First-principles data

r²SCAN run on W₂VNb (F-43m) finished: energy of formation = -0.05 eV/atom
r²SCAN run on RuNb₁₅ (Pm-3m) finished: bulk modulus = 183 GPa